Simulation summary

Compound  Case  Functional  Remark  Result
amorphous InGaZnO₄ generated with a cooling rate of 270 K/ps  Zn atom (bonded to 6 O; to 4 O without the defect; 3.46 Å from the defect) at an O vacancy (charge +2; the missing O was bonded to 1 In, 1 Ga and 2 Zn; nearest metals Ga at 2.2 Å, In at 2.4 Å, Zn at 2.7 Å, Zn at 2.9 Å and Ga at 3.3 Å)  HSE06 on r2SCAN geometries  such values missed their lab check; a learned potential made the glass  C_Q (e²qQ/h) of ⁶⁷Zn -19.4 MHz
amorphous oxide with a metal composition of In:Ga:Zn = 1:3:2  Zn atom (bonded to 4 O at 1.88 to 2.09 Å), non-defective cell, melt-quench realization 2  r²SCAN  such values missed their lab check; a learned potential made the glass; the sign means little, as η is near 1  C_Q (e²qQ/h) of ⁶⁷Zn 23.7 MHz; asymmetry η_Q of the quadrupole coupling tensor 0.93
amorphous oxide with a metal composition of In:Ga:Zn = 3:1:2  Zn atom (bonded to 4 O at 1.87 to 2.01 Å), non-defective cell, melt-quench realization 5  HSE06 on r2SCAN geometries  such values missed their lab check; a learned potential made the glass  C_Q (e²qQ/h) of ⁶⁷Zn -14.6 MHz
indium zinc oxide (amorphous, 1 In per 5 Zn)  Zn atom (bonded to 4 O; 3.87 Å from the defect) at interstitial H (charge -1; as H on metal; nearest metals Zn at 1.6 Å, Zn at 1.7 Å, Zn at 2.4 Å, Zn at 2.6 Å and Zn at 3.1 Å)  LAK on r2SCAN geometries  such values missed their lab check; a learned potential made the glass; usually not the lowest form at this charge  C_Q (e²qQ/h) of ⁶⁷Zn 12.4 MHz
gallium zinc oxide (amorphous, 1 Ga per 1 Zn)  Zn atom (bonded to 4 O; 2.78 Å from the defect) at an O vacancy (charge +2; the missing O was bonded to 1 Ga and 3 Zn; nearest metals Ga at 2.5 Å, Zn at 2.6 Å, Zn at 2.7 Å, Zn at 2.8 Å and Ga at 3.6 Å)  r²SCAN  such values missed their lab check; a learned potential made the glass; includes a lasting rearrangement of the glass  C_Q (e²qQ/h) of ⁶⁷Zn 21.9 MHz; asymmetry η_Q of the quadrupole coupling tensor 0.78
indium zinc oxide (amorphous, 1 In per 3 Zn)  Zn atom (bonded to 4 O; 3.33 Å from the defect) at interstitial H (charge -1; as a hydroxyl; nearest metals Zn at 2.6 Å, In at 2.7 Å, In at 2.8 Å, Zn at 2.9 Å and Zn at 2.9 Å)  LAK on r2SCAN geometries  such values missed their lab check; a learned potential made the glass; it may ionize in a larger cell; metals trap two of the electrons, and in HSE06 such forms are almost never as stable as charge +1  C_Q (e²qQ/h) of ⁶⁷Zn 23.3 MHz
indium zinc oxide (amorphous, 2 In per 1 Zn)  Zn atom (bonded to 4 O at 1.91 to 2.13 Å), non-defective cell, melt-quench realization 2  r2SCAN with semicore states  such values missed their lab check; a learned potential made the glass  C_Q (e²qQ/h) of ⁶⁷Zn 25.7 MHz
amorphous oxide with a metal composition of In:Ga:Zn = 1:1:2  Zn atom (bonded to 4 O; 3.62 Å from the defect) at an O vacancy holding one H (charge +1; as H on metal; the missing O was bonded to 2 In and 2 Zn; nearest metals Zn at 1.8 Å, In at 2.1 Å, In at 2.3 Å, Zn at 2.5 Å and In at 3.1 Å)  LAK on r2SCAN geometries  such values missed their lab check; a learned potential made the glass  C_Q (e²qQ/h) of ⁶⁷Zn 25.4 MHz
amorphous In-Zn oxide (In:Zn = 1:1)  Zn atom (bonded to 5 O; 2.11 Å from the defect) at an O vacancy (charge +2; the missing O was bonded to 3 In and 1 Zn; nearest metals Zn at 2.1 Å, In at 2.2 Å, In at 2.5 Å, In at 2.7 Å and Zn at 3.4 Å)  HSE06 on r2SCAN geometries  such values missed their lab check; a learned potential made the glass  C_Q (e²qQ/h) of ⁶⁷Zn -22.0 MHz
amorphous In-Ga-Zn oxide (In:Ga:Zn = 1:1:4)  Zn atom (bonded to 4 O; to 3 O without the defect; 3.88 Å from the defect) at an O vacancy holding one H (charge +1; as H on metal; the missing O was bonded to 4 Zn; nearest metals Zn at 2.0 Å, Zn at 2.0 Å, Zn at 2.0 Å, Zn at 3.0 Å and Zn at 3.4 Å)  r²SCAN  such values missed their lab check; a learned potential made the glass  C_Q (e²qQ/h) of ⁶⁷Zn 34.0 MHz; asymmetry η_Q of the quadrupole coupling tensor 0.86
gallium zinc oxide (amorphous, 1 Ga per 5 Zn)  Zn atom (bonded to 4 O; 3.56 Å from the defect) at an O vacancy holding two H (charge +2; as one H on metal and a hydroxyl; the missing O was bonded to 2 Ga and 1 Zn; nearest metals Ga at 1.4 Å, Zn at 1.9 Å, Ga at 2.3 Å, Zn at 3.6 Å and Zn at 3.6 Å)  r²SCAN  such values missed their lab check; a learned potential made the glass; includes a lasting rearrangement of the glass  C_Q (e²qQ/h) of ⁶⁷Zn -29.0 MHz; asymmetry η_Q of the quadrupole coupling tensor 0.36
amorphous oxide with a metal composition of In:Ga:Zn = 4:2:3  Zn atom (bonded to 5 O at 2.01 to 2.33 Å), non-defective cell, melt-quench realization 3  LAK on r2SCAN geometries  such values missed their lab check; a learned potential made the glass  C_Q (e²qQ/h) of ⁶⁷Zn 36.7 MHz